Calculated properties

fcc Ir Σ27 (1 -4 1)/(-11 -4 5) asymmetric grain boundary (θ = 35.4°) with interstitial O, rank 88 among 123 sites, lowest MLIP energy first, solute density 1.06 nm⁻² by DFT-r2SCAN (remark: not checked against measurements) => ΔE_seg (reference: solute at its most stable site in bulk Ir, negative = favourable) -0.22 eV